Calculated properties

Formula; Case; Method; DOS within ~0.2 eV of EF [states/eV per atom]; ⟨vF⟩ [10⁵ m/s]; E(ε) − E(0) [meV per atom]; Average of the two in-plane principal stresses (tension taken as positive) [GPa]
L1₀-ordered AuAg; -0.5% biaxial strain parallel to (100); DFT (PBEsol); 0.238; 11.57; 0.644; -1.174